Calculated properties

Within r2SCAN+rVV10, boron subphosphide (01-12) covered by zinc germanium phosphide (101) is found to have a work of separation W_sep of 2.18 J m-2, a shortest nearest-neighbor distance across the interface of 1.93 angstrom and an interface dipole of -0.188 eV.
Within r2SCAN+rVV10, Pm-3m TlCl(100) on I-4 Cu2ZnSnS4(001), fit 2 is found to have a work of separation W_sep of 0.516 J m-2, a shortest nearest-neighbor distance across the interface of 2.24 angstrom and an interface dipole of -1.29 eV.
Within r2SCAN+rVV10, Fd-3m CoAl2O4(100) on F-43m GaAs(100), fit 2 is found to have a work of separation W_sep of 1.76 J m-2, a shortest nearest-neighbor distance across the interface of 1.92 angstrom and an interface dipole of 1.13 eV.
Pm-3m LaPd3(110) on P63/m Ba4Ta2O9(10-10), fit 2 was studied in r2SCAN+rVV10 (remark: this method failed a lab check: work of separation), where its work of separation W_sep equals 1.17 J m-2.